Calculated properties

| Compound | Space group | Case | Functional | E$_f$ [eV per atom] | experiment |
|---|---|---|---|---|---|
| RbBC$_8$ | P$\bar{6}$2m | - | r2SCAN+rVV10 | -0.09 | - |
| elemental sulfur (S) | P2/c | non-spin-polarized | r2SCAN+rVV10 | 0.03 | S (monoclinic, P21/c): formation enthalpy 0.29 kJ/mol, or 0.00301 eV/atom (298.15 K, relative to rhombic sulfur) |
| VSrO$_3$ | P4mm | - | HSE06 | -2.88 | - |
| Co$_2$LaAs$_3$ | Cmcm | - | r2SCAN+rVV10 | -0.60 | - |
| IrBa$_2$NaO$_6$ | Fm$\bar{3}$m | - | r2SCAN | -2.00 | - |
| Co3Ge | P4/mmm | - | r2SCAN | 0.00 | - |
| Mn$_3$K$_2$F$_9$ | Cmmm | - | r2SCAN+U | -2.99 | - |
| Zr2Mn3Al | R-3m | - | r2SCAN | -0.29 | - |
| NaHgIn3Sb4 | P-43m | - | r2SCAN+rVV10 | -0.18 | - |
| GaCaSb$_2$ | Pbam | - | r2SCAN | -0.60 | - |
| rock-salt strontium monotelluride | - | - | r2SCAN+rVV10 | -2.04 | - |
| Au$_2$Sr$_3$O$_4$ | Pmmn | - | r2SCAN | -1.88 | - |
| CrMo$_2$V | Cmme | - | r2SCAN | -0.07 | - |
| TlGeSe3 | P-1 | - | r2SCAN | -0.33 | - |
| ZrNbMoN5 | Cmc21 | - | r2SCAN | -0.98 | - |
| NiBSb$_2$ | C2/m | non-spin-polarized | r2SCAN+rVV10 | -0.07 | - |
| Ru$_6$Si | R$\bar{3}$m | - | r2SCAN | -0.04 | - |
| Mo$_3$GaO$_6$ | P$\bar{1}$ | - | r2SCAN | -1.87 | - |
| MnZnO$_2$ | P3m1 | - | r2SCAN | -1.75 | - |
| V$_5$La$_2$Sb$_3$ | R3m | - | r2SCAN+rVV10 | -0.68 | - |
| V2MoO5 | Cc | - | r2SCAN+U | -2.33 | - |
| Cu$_3$Ni$_5$K | P6$_3$/mmc | - | r2SCAN | 0.36 | - |
| Sn$_3$Rh$_3$Fe$_2$Ti$_2$Hf | Imm2 | - | r2SCAN | -0.56 | - |
| Mg$_2$AlCr$_3$O$_{12}$C$_2$ | R3 | - | r2SCAN | -2.31 | - |
| Pd$_2$FeMn | P4/mmm | - | r2SCAN | -0.29 | - |
| molybdenum diphosphide (MoP$_2$) | P6$_3$/mmc | - | r2SCAN+rVV10 | -0.53 | - |
| V$_2$TiS$_7$ | Pmmn | - | r2SCAN+rVV10 | -1.07 | - |
| TiO$_4$C | P2$_1$2$_1$2$_1$ | - | r2SCAN+rVV10 | -2.35 | - |
| Ru$_2$Ti$_2$Si | P$\bar{3}$m1 | - | r2SCAN | -0.84 | - |
| Ta$_{16}$Cu$_9$O$_{48}$ | Fmmm | - | r2SCAN | -2.54 | - |
| Fe$_4$LiN$_4$ | I4/m | - | r2SCAN | -0.20 | - |
| Sn$_2$Sr$_5$Ge | Pbcm | - | r2SCAN | -0.74 | - |